First-principles data

Crystal, Symmetry, System, Theory, Remark, Result
monoclinic HfO2, P21/c, "interstitial C, net spin 0 μB at charge +2 and 1 μB at charge +1", DD-r2SCAN, "such barriers missed their lab check, and real ones can be far lower", Marcus capture barrier (electron capture at charge +2) 0.18 eV
indium-doped TiO2 anatase (2 In in place of titanium and 1 vacant oxygen site in 12 formula units), -, "lowest arrangement found, stress-free, space group P1, the ideal anatase cell's axes a ≤ b", PBEsol on r2SCAN+rVV10 geometries, this method missed its lab check, optical permittivity along a 5.95; optical permittivity along b 5.45; optical permittivity along c 5.53
"thermal ALD of RuAl on Al-terminated RuAl(100) from Ru(tmm)(CO)3, then Al(CH3)3", -, "doses: 10 Pa for 2 s then 100 Pa for 10 s, with 5 s purges, tmm: trimethylenemethane", a mean-field microkinetic model on rev-vdW-DF2 (worse than guessing on published processes), "this model missed its lab check; growth from the precursor alone may be false; the model has no sink for the precursor's carbon, so any that stays limits growth; no growth of RuAl, with solid C favoured; that may be false, as this functional puts deposition too far uphill", net Al growth per cycle (100 °C) 0.00 atoms/nm²; net Ru growth per cycle (100 °C) 0.00 atoms/nm²; net Al growth per cycle (200 °C) 0.00 atoms/nm²; net Ru growth per cycle (200 °C) 0.00 atoms/nm²
sublimation 1/2 Zn2(C10H24N3O)2(Me)2(s) → ZnC11H27N3O(g) (C10H24N3O has SMILES CN(C)CC([O-])(CN(C)C)CN(C)C), -, "molecular crystal, space group P21/c, 2 formula units per primitive cell", r2SCAN+rVV10//rev-vdW-DF2, the same calculation in rev-vdW-DF2 missed its lab check on differences between like compounds, static sublimation energy (no vibrations) 170.6 kJ/mol; sublimation enthalpy at 298 K 165.2 kJ/mol
gas-phase dissociation MoCp(CO)2⁻ → MoCp(CO)⁻ + CO, -, -, ωB97M-V//ωB97X-D3(BJ), not checked against measurements; a ground state's spin is unsure, dissociation energy at 0 K 2.62 eV
α-cristobalite SiO2(101) with 4.9 Si-H per nm², -, "etch step (*O)3SiH + HCl(g) → (*O)3SiCl + H2(g) (HCl replacing H), 1.63 nm² cell", transition-state theory on r2SCAN+rVV10, this method missed its lab check on barriers, "log10 of the rate of crossing the barrier in s⁻¹ (from the gas at 1 Torr, per free site, 25 °C) -21.6; log10 of the rate of crossing the barrier in s⁻¹ (from the gas at 1 Torr, per free site, 250 °C) -11.2; log10 of the rate of crossing the barrier in s⁻¹ (from the gas at 1 Torr, per free site, 600 °C) -5.5; log10 of the rate constant of crossing the barrier in s⁻¹ (from the adsorbed state, 25 °C) -16.2; log10 of the rate constant of crossing the barrier in s⁻¹ (from the adsorbed state, 250 °C) -4.2; log10 of the rate constant of crossing the barrier in s⁻¹ (from the adsorbed state, 600 °C) 2.2"
"hydroxylated wurtzite ZnO(0001), with 5.6 bridging OH per nm²", -, "reaction O-H* + MoO2Cl2 → O-MoO2Cl* + HCl (first ligand exchange), 1.08 nm² cell", RPBE//r2SCAN+rVV10, not checked against measurements; a more strongly bound state lies off this path; other bonds change too; the polar slab has an unscreened field, adsorption energy before reaction (negative if bound) -1.40 eV
rutile-type TiO2 with 1 Al and 1 Ta substituted on the Ti sublattice per 8-formula-unit cell, -, "lowest arrangement found, (110) film clamped to the lattice of SnO2, space group Cm", r2SCAN+rVV10, not checked against measurements; functionals give different space groups; for one orientation of the dopants, share of O in the valence band edge 0.99; share of Ti in the conduction band edge 0.91; share of O in the conduction band edge 0.05
amorphous indium gallium zinc oxide (In:Ga:Zn = 3:2:1 in atomic ratio) with interstitial hydrogen, -, "174-atom sample no. 6, Fermi level at the conduction band minimum, against ½H2", HSE06, "a learned potential made the glass; the activation energy is too high, to judge by measurements", lowest formation energy plus long-range migration barrier (charge +1) 0.18 eV
"N-doped amorphous Ga-Zn-O (one N_O, Ga:Zn = 5:1)", -, "at an O site originally bonded to Ga at 1.84 Å, Ga at 1.86 Å, Zn at 2.03 Å, Fermi level at the conduction band minimum, against ½N2 and ½O2", r2SCAN, "a learned potential made the glass; not checked against measurements, and a related check on crystals missed; one site in one model", formation energy (charge +1) 6.18 eV; formation energy (charge -1) 3.21 eV
"SiC (4H polytype, (0001) surface, one H bound to each top Si)", -, "reaction Mo(CO)6 → Mo(CO)5* + CO, 0.98 nm² cell, gas at 10 Pa", transition-state theory on ωB97M-V//r2SCAN+rVV10, not checked against measurements; on the hexagonally stacked one of this polytype's two terraces, Arrhenius activation energy of desorption of the gaseous product (250 °C) 0.08 eV; log10 of the rate constant of desorption of the gaseous product in s⁻¹ (250 °C) 12.8
zircon-type HfSiO4, -, "hydrogen interstitial neighboring silicon on the hafnium site, charge +1, C1 symmetry", RPBE at r2SCAN's lattice, -, bond length H-O (at the defect) 1.011 Å; distance H···O (to the nearest acceptor that the defect's H faces) 1.665 Å
"In-Ga-Zn oxide (amorphous, 3:1:2 metal atomic ratio)", -, "In atom (bonded to 5 O and 1 H; to 6 O without the defect; 1.90 Å from the defect) at interstitial H (charge -1; as H on metal; nearest metals Ga at 1.7 Å, In at 1.9 Å, Zn at 2.2 Å, Ga at 3.0 Å and In at 3.4 Å)", LAK on r2SCAN geometries, "such values missed their lab check, which had only other elements; a learned potential made the glass; the structure isn't a minimum in HSE06; usually not the lowest form at this charge", quadrupole coupling C_Q of ¹¹⁵In 157 MHz
Si(100)-(2×1)-H with singly H-terminated dimer atoms, -, "reaction Si-H* + SiMe3(NC4H8) → Si-SiMe3* + pyrrolidine (ligand exchange on a hydrogen-ended surface), 1.18 nm² cell", HSE06-D3(BJ)//r2SCAN+rVV10, not checked against measurements, "activation barrier (from the adsorbed state) 1.09 eV; transition-state energy (relative to the separated reactants) 0.44 eV; reverse barrier (from the adsorbed products) 0.95 eV; overall barrier (largest rise from any state to a later one, desorption included) 1.09 eV"
low-density amorphous structure of InGaZnO4 at 4.75 grams per cubic centimetre, -, "O atom (bonded to 1 In, 1 Ga and 1 Zn; to 2 In, 1 Ga and 1 Zn without the defect; 2.98 Å from the defect) at an O vacancy (charge 0; the missing O was bonded to 1 In, 1 Ga and 2 Zn; nearest metals Zn at 2.1 Å, Ga at 2.2 Å, In at 2.3 Å, Zn at 2.4 Å and Zn at 3.0 Å)", r2SCAN, "such values missed their lab check; a learned potential made the glass; the sign means little, as η is near 1", quadrupole coupling C_Q of ¹⁷O 3.71 MHz; field-gradient asymmetry η 0.91
C, Fd-3m, "Cl on C's site, charge -2, spin 1/2, about Cs symmetry, nucleus: C with 4 C at 1.53 to 1.55 Å, 2.35 Å from the atom with the most spin", r2SCAN on HSE06 geometries, in a test radical the isotropic part was over 25% off the all-electron value, isotropic ¹³C hyperfine coupling a 18.2 MHz; axial ¹³C hyperfine coupling b (A∥ = a + 2b) 1.26 MHz
CH3N(CH)CH2CN(CH3)CH3* dissociation to CH3N(C)CH2CN(CH3)CH3* + H* at the (111) surface of nickel, -, -, rev-vdW-DF2, -, C-H distance in the transition state (breaking bond) 1.57 Å; magnitude of the transition state's imaginary frequency (rigid slab) 708 cm-1; net Bader charge on the adsorbate in the transition state -0.53 e; zero-point correction to the forward barrier -0.14 eV
pseudomorphic Os/Ni(111), -, 2 monolayers, r2SCAN+rVV10, the program warned about an electronic state, work function 5.27 eV; shortest distance from the first layer to substrate Ni 2.59 Å; Bader charge per atom of the first layer 0.00 e; magnitude of the top layer's Hirshfeld spin moment per atom 0.03 μB; top layer's d-band centre relative to the Fermi level -2.40 eV
interstitial B at the metastable form of the coincidence interface of Al-terminated θ-CuAl2(001) with Ta-terminated WC-type TaN(0001), -, "one solute atom per 1.08 nm², matched at 3:15 surface cells, rotated by 15°, TaN strained by 0.1% and -3.7%", r2SCAN, "not checked against measurements; an idealized interface, with no sites tried inside the TaN; the clean interface may be only metastable; the fracture surfaces are metastable; the host has moments that may be an artifact; the conductor would break within itself first", free-surface segregation energy from an interstitial site in bulk CuAl2 (negative if bound) (solute on the CuAl2 fracture surface) -0.66 eV
elementary step CH3O* + * → CH3* + O* on Al3Ti(110) with Al termination, -, -, RPBE//rev-vdW-DF2, -, activation barrier from the adsorbed reactant 1.10 eV
"aqueous conversion of [Pb(C2H6O7P2)(H2O)3] (roughly square pyramidal, singlet, ligand bound by 2 phosphoryl O, protonated at alcohol O and phosphoryl O ×2) to [Pb(C2H6O7P2)(H2O)] (trigonal pyramidal, singlet, ligand bound by 2 phosphoryl O, protonated at alcohol O and phosphoryl O ×2)", -, "balanced by liquid water; ligand, in any protonation state: 1-hydroxyethane-1,1-diphosphonate", LC-ωPBE-D3(BJ)/SMD//B3LYP-D4 with no outer waters, not checked against measurements, standard Gibbs energy change at 25 °C -18.5 kJ/mol
wurtzite BeO, P63mc, chlorine-on-oxygen substitution, HSE06, the host's gap may be too narrow; this method missed its lab check, transition level above valence band (+1/-1) 8.28 eV; transition level below conduction band (+1/-1) 1.28 eV
amorphous TiO2 surface bearing 4.1 OH groups per nm², -, "reaction Mo(CO)6 → Mo(CO)5* + CO, 1.46 nm² cell", optB88-vdW//r2SCAN+rVV10, r2SCAN+rVV10 missed its lab check on barriers; one patch of a glass that a learned potential made, activation barrier (from the adsorbed state) 1.32 eV; transition-state energy (relative to the separated reactants) 0.49 eV
gaseous RuMeF⁺, -, "quartet, cation of: fluoro(methyl)ruthenium", ωB97X-D3(BJ), -, Ru-C distance 1.981 Å; Ru-F distance 1.797 Å; C-Ru-F angle 106 degrees
bare Ru(0001), -, "reaction Ru(EtCp)2 → C14H17Ru* + H* (by C-H scission; Ru(EtCp)2 = bis(ethylcyclopentadienyl)ruthenium) at a full inhibitor layer of hexafluoroacetylacetone (enol) (bound by Hhfac → C5HO2F6* + ½ H2; 2.5 per nm²), 1.57 nm² cell", rev-vdW-DF2//r2SCAN+rVV10, "not checked against measurements; the inhibitors move aside, over an unknown barrier", "transition-state energy (relative to the separated reactants) 0.48 eV; activation barrier (from the adsorbed state) 1.09 eV; shift of the transition-state energy by the inhibitor (inhibited less uninhibited surface, each at its best site) 2.31 eV; reaction energy (from the separated reactants to the adsorbed products) -0.27 eV"
zinc-blende GaAs, F-43m, "palladium-on-gallium substitution, charge -1, no free-carrier scattering, 1e20 defects/cm³", r2SCAN + T-matrix and Boltzmann transport, "this method missed its lab check on dopants that give free carriers; the defect's scattering is probably a little low; rough, as its electronic state depends on the k-points; rough, as an atom is too loosely held to be harmonic; sensitive to a small gap between the defect's levels", lattice thermal conductivity at 300 K (free paths limited by boundaries to 20 nm) 5.30 W/(m K); lattice thermal conductivity at 300 K (free paths limited by boundaries to 100 nm) 9.48 W/(m K); lattice thermal conductivity at 300 K (free paths limited by boundaries to 1000 nm) 13.9 W/(m K)
thermal Rh ALD on Rh(111) with RhF6 as precursor and AlH3(N(CH3)3) as co-reactant, -, "doses: 10 Pa for 2 s then 100 Pa for 10 s, with 5 s purges", a mean-field microkinetic model on optB88-vdW//rev-vdW-DF2 (worse than guessing on published processes), "this model missed its lab check; no growth of Rh, with solid C favoured; that may be false, as this functional puts deposition too far uphill; the co-reactant alone keeps depositing its own metal", net Rh growth per cycle (300 °C) 0.00 atoms/nm²
hydrogenated amorphous SiCN with 39 atomic percent hydrogen (simulated as Si36N22C28H54), -, "reaction Si-H + CH3OH → Si-OCH3 + H2 of one molecule with one Si-H bond, at one 1.5 Å bond picked for a low transition state, with the attacked Si bonded to 2 H, 1 N and 1 C, and the leaving H to 1 Si", r2SCAN+rVV10, not checked against measurements; the glass is a bond-switching model, energy of the molecule beside the bond before it reacts (relative to the free gas and the empty glass) -0.60 eV
"a-Si3N4 (NH2 areal density = 4.3 nm⁻², NH areal density = 4.3 nm⁻²)", -, "etch step (*N)3Si(NH2) + HF(g) + H2O(g) → (*N)2SiF(NH2) + *NH + H2O(g) (HF breaking the Si-N back bond, with H2O as the proton's relay), at the Si that starts bonded to N at 1.73, N at 1.73, N at 1.79 and N at 1.79 Å, whose 1.79 Å bond breaks, 1.16 nm² cell", r2SCAN+rVV10, "one patch of a glass that a learned potential made; one site of one small amorphous model; the surface is metastable, as it has a lower form", zero-point correction to the activation barrier (from the adsorbed state) 0.03 eV; zero-point correction to the transition-state energy (relative to the separated reactants) 0.21 eV; zero-point correction to the co-adsorption energy of both molecules before reaction 0.19 eV
transition state for the gas-phase silylation reaction TaCl5 + Si2Cl6 → Ta(SiCl3)Cl4 + SiCl4, -, singlet path, ωB97X-D3(BJ), -, Si-Cl distance (forming bond) 2.13 Å; Si-Cl Mayer bond order (forming bond) 0.92
SiGe (F-43m) with P replacing 3.7% of the Ge atoms (8.7×10²⁰ cm⁻³), -, "ordered alloy, periodic array of neutral dopants, at the undoped r2SCAN lattice, no spin-orbit coupling", r2SCAN, the same calculation in HSE06 missed its lab check, optical effective mass of the electrons 0.387 m_e; unscreened plasma energy 1.76 eV
LaF3(0001), -, "ligand transfer F* + SiCl4 → Cl* + SiFCl3, which hands Cl to a top La atom (originally bonded to 9 F), 1.33 nm² cell", ωB97M-V//r2SCAN+rVV10, r2SCAN+rVV10 missed its lab check on barriers; other bonds change too, "activation barrier (from the adsorbed state) 0.39 eV; transition-state energy (relative to the separated reactants) -0.31 eV; reverse barrier (from the adsorbed products) 1.11 eV; overall barrier (largest rise from any state to a later one, desorption included) 0.68 eV"